First-principles data

Within crystal optics for second-harmonic generation (r2SCAN's bands, shifted to HSE06's gap), Li₂HgZrF₈ (space group I4̄, tetragonal) is found to have a short-wavelength limit of phase matching of 281 nm and a birefringence at 532 nm of 0.049.